Simulation summary

Task: estimate the r2SCAN+U result for double perovskite La2FeCrO6 in P21/c, monoclinic.
Answer: shear modulus G 89.5 GPa, Young's modulus (Y) 230 GPa, ν 0.29, mass density 6.65 g/cm3, bulk modulus of elasticity 179 GPa and elastic anisotropy index Aᵁ 0.06

Q: What does r2SCAN+U give for Sr2NbVO6 in I4/m, tetragonal?
A: The shear modulus G is 94.1 GPa, the Young's modulus (Y) is 238 GPa, the ν is 0.27, the mass density is 5.54 g/cm3, the bulk modulus of elasticity is 170 GPa and the elastic anisotropy index Aᵁ is 0.19.

Task: estimate the DFT-r2SCAN result for ZrMnCu4 in F-43m, cubic.
Answer: shear modulus G 66.0 GPa, Young's modulus (Y) 171 GPa, ν 0.29, mass density 8.01 g/cm3, bulk modulus of elasticity 139 GPa and elastic anisotropy index Aᵁ 0.06

Task: estimate the DFT-r2SCAN result for Ba3Lu4O9 in R32, rhombohedral.
Answer: shear modulus G 58.3 GPa, Young's modulus (Y) 150 GPa, ν 0.29, mass density 8.06 g/cm3, bulk modulus of elasticity 118 GPa and elastic anisotropy index Aᵁ 0.40

Measurements on CsFeBP3O11 (phase not stated) find a density of 3.434 g/cm³ (orthorhombic, calculated from X-ray cell).
Task: estimate the r2SCAN+U result for CsFeBP3O11 in Pnma, orthorhombic.
Answer: shear modulus G 46.8 GPa, Young's modulus (Y) 120 GPa, ν 0.28, mass density 3.32 g/cm3, bulk modulus of elasticity 89.3 GPa and elastic anisotropy index Aᵁ 0.33

Task: estimate the r2SCAN+rVV10 result for C5H3AgO3 in P21/c, monoclinic.
Answer: shear modulus G 7.9 GPa, Young's modulus (Y) 21.1 GPa, ν 0.34, mass density 2.95 g/cm3, bulk modulus of elasticity 20.6 GPa and elastic anisotropy index Aᵁ 5.0

Q: What does DFT-r2SCAN give for Ba2AgTeO6 in I4/m, tetragonal?
A: The shear modulus G is 39.0 GPa, the Young's modulus (Y) is 105 GPa, the ν is 0.34, the mass density is 6.82 g/cm3, the bulk modulus of elasticity is 105 GPa and the elastic anisotropy index Aᵁ is 0.48.

Task: estimate the DFT-r2SCAN result for Ti2NbSi2 in P4/mbm, tetragonal.
Answer: shear modulus G 110 GPa, Young's modulus (Y) 270 GPa, ν 0.23, mass density 5.30 g/cm3, bulk modulus of elasticity 163 GPa and elastic anisotropy index Aᵁ 0.32

Task: estimate the DFT-r2SCAN result for Co3Pd in P63/mmc, hexagonal.
Answer: shear modulus G 78.6 GPa, Young's modulus (Y) 209 GPa, ν 0.33, mass density 9.89 g/cm3, bulk modulus of elasticity 204 GPa and elastic anisotropy index Aᵁ 0.34

Task: estimate the DFT-r2SCAN result for ZnRhF7 in Imma, orthorhombic.
Answer: shear modulus G 15.0 GPa, Young's modulus (Y) 36.3 GPa, ν 0.21, mass density 3.82 g/cm3, bulk modulus of elasticity 10.9 GPa and elastic anisotropy index Aᵁ 4.7

Task: estimate the DFT-r2SCAN result for Y4CuAl12 in Im-3m, cubic.
Answer: shear modulus G 61.4 GPa, Young's modulus (Y) 148 GPa, ν 0.20, mass density 3.88 g/cm3, bulk modulus of elasticity 83.3 GPa and elastic anisotropy index Aᵁ 0.00

Q: What does r2SCAN+rVV10 give for ordered In0.75Ga0.25Sb in P-43m, cubic?
A: The shear modulus G is 24.5 GPa, the Young's modulus (Y) is 62.8 GPa, the ν is 0.28, the mass density is 5.66 g/cm3, the bulk modulus of elasticity is 47.7 GPa and the elastic anisotropy index Aᵁ is 0.53.

Task: estimate the r2SCAN+U result for Nb2MoO6 in P2/c, monoclinic.
Answer: shear modulus G 89.6 GPa, Young's modulus (Y) 232 GPa, ν 0.29, mass density 5.84 g/cm3, bulk modulus of elasticity 178 GPa and elastic anisotropy index Aᵁ 0.57

Q: What does DFT-r2SCAN give for Ag5F8 in C2/m?
A: The shear modulus G is 9.8 GPa, the Young's modulus (Y) is 26.8 GPa, the ν is 0.36, the mass density is 5.73 g/cm3, the bulk modulus of elasticity is 26.4 GPa and the elastic anisotropy index Aᵁ is 6.7.

Q: What does DFT-r2SCAN give for Ca2Pd6As in R-3m, rhombohedral?
A: The shear modulus G is 32.6 GPa, the Young's modulus (Y) is 89.4 GPa, the ν is 0.37, the mass density is 8.14 g/cm3, the bulk modulus of elasticity is 115 GPa and the elastic anisotropy index Aᵁ is 0.36.

Task: estimate the DFT-r2SCAN result for Pd6Ag2P in Fm-3m, cubic.
Answer: shear modulus G 27.5 GPa, Young's modulus (Y) 77.7 GPa, ν 0.41, mass density 10.2 g/cm3, bulk modulus of elasticity 149 GPa and elastic anisotropy index Aᵁ 0.20

Task: estimate the DFT-r2SCAN result for ErFe2B2 in I4/mmm, tetragonal.
Answer: shear modulus G 101 GPa, Young's modulus (Y) 252 GPa, ν 0.25, mass density 8.80 g/cm3, bulk modulus of elasticity 162 GPa and elastic anisotropy index Aᵁ 2.5

Experiment gives Pd4Si (amorphous) a shear modulus of 35.5 GPa (293 K), a Young's modulus of 88 GPa, a Poisson's ratio of 0.41, a density of 10.3 g/cm³ (298 K) and a bulk modulus of 182 GPa (293 K).
Q: What does DFT-r2SCAN give for Pd4Si in P4/nbm?
A: The shear modulus G is 39.1 GPa, the Young's modulus (Y) is 109 GPa, the ν is 0.39, the mass density is 10 g/cm3, the bulk modulus of elasticity is 170 GPa and the elastic anisotropy index Aᵁ is 0.83.

Task: estimate the DFT-r2SCAN result for ScRhIr2B in P4/mmm, tetragonal.
Answer: shear modulus G 122 GPa, Young's modulus (Y) 314 GPa, ν 0.28, mass density 13 g/cm3, bulk modulus of elasticity 242 GPa and elastic anisotropy index Aᵁ 0.53

Task: estimate the DFT-r2SCAN result for Li2Sn5 in P4/mbm, tetragonal.
Answer: shear modulus G 17.0 GPa, Young's modulus (Y) 45.5 GPa, ν 0.34, mass density 6.14 g/cm3, bulk modulus of elasticity 47.3 GPa and elastic anisotropy index Aᵁ 4.6

Q: What does DFT-r2SCAN give for TaO(AsO4) in Pnma, orthorhombic?
A: The shear modulus G is 44.2 GPa, the Young's modulus (Y) is 118 GPa, the ν is 0.34, the mass density is 5.05 g/cm3, the bulk modulus of elasticity is 121 GPa and the elastic anisotropy index Aᵁ is 1.2.

Q: What does DFT-r2SCAN give for Tl2BaP4O12 in I-4, tetragonal?
A: The shear modulus G is 11.7 GPa, the Young's modulus (Y) is 30.5 GPa, the ν is 0.31, the mass density is 4.57 g/cm3, the bulk modulus of elasticity is 25.9 GPa and the elastic anisotropy index Aᵁ is 1.0.

Q: What does DFT-r2SCAN give for LaAgP4O12 in P21/c?
A: The shear modulus G is 29.3 GPa, the Young's modulus (Y) is 73.5 GPa, the ν is 0.25, the mass density is 3.83 g/cm3, the bulk modulus of elasticity is 48.7 GPa and the elastic anisotropy index Aᵁ is 0.32.

Q: What does DFT-r2SCAN give for DyGa in Cmcm, orthorhombic?
A: The shear modulus G is 48.0 GPa, the Young's modulus (Y) is 118 GPa, the ν is 0.23, the mass density is 8.16 g/cm3, the bulk modulus of elasticity is 73.7 GPa and the elastic anisotropy index Aᵁ is 0.37.

Q: What does r2SCAN+rVV10 give for GaSn2Bi in I-42d, tetragonal?
A: The shear modulus G is 21.9 GPa, the Young's modulus (Y) is 56.4 GPa, the ν is 0.29, the mass density is 6.44 g/cm3, the bulk modulus of elasticity is 44.1 GPa and the elastic anisotropy index Aᵁ is 0.47.

Q: What does DFT-r2SCAN give for CaBiTaO6 in P-31c, trigonal?
A: The shear modulus G is 45.2 GPa, the Young's modulus (Y) is 118 GPa, the ν is 0.30, the mass density is 6.89 g/cm3, the bulk modulus of elasticity is 86.1 GPa and the elastic anisotropy index Aᵁ is 0.80.

Q: What does DFT-r2SCAN give for Ni3Rh4Ir in C2/m, monoclinic?
A: The shear modulus G is 126 GPa, the Young's modulus (Y) is 325 GPa, the ν is 0.29, the mass density is 12.6 g/cm3, the bulk modulus of elasticity is 252 GPa and the elastic anisotropy index Aᵁ is 0.49.

Q: What does DFT-r2SCAN give for La2(HPO3)3 in Pnma?
A: The shear modulus G is 27.6 GPa, the Young's modulus (Y) is 72.9 GPa, the ν is 0.32, the mass density is 4.00 g/cm3, the bulk modulus of elasticity is 65.8 GPa and the elastic anisotropy index Aᵁ is 1.5.

Task: estimate the DFT-r2SCAN result for Zr5Ru4Rh in P4/mmm, tetragonal.
Answer: shear modulus G 77.5 GPa, Young's modulus (Y) 205 GPa, ν 0.32, mass density 9.21 g/cm3, bulk modulus of elasticity 190 GPa and elastic anisotropy index Aᵁ 0.29

Q: What does DFT-r2SCAN give for TiV3In2C2 in P3m1?
A: The shear modulus G is 106 GPa, the Young's modulus (Y) is 253 GPa, the ν is 0.20, the mass density is 6.89 g/cm3, the bulk modulus of elasticity is 140 GPa and the elastic anisotropy index Aᵁ is 0.10.

Task: estimate the DFT-r2SCAN result for SrMg2Cu2 in C2/m.
Answer: shear modulus G 21.1 GPa, Young's modulus (Y) 54.0 GPa, ν 0.28, mass density 3.80 g/cm3, bulk modulus of elasticity 40.0 GPa and elastic anisotropy index Aᵁ 0.30

Q: What does r2SCAN+rVV10 give for Sr3AuN in Pm-3m, cubic?
A: The shear modulus G is 25.4 GPa, the Young's modulus (Y) is 64.6 GPa, the ν is 0.27, the mass density is 5.82 g/cm3, the bulk modulus of elasticity is 47.2 GPa and the elastic anisotropy index Aᵁ is 0.57.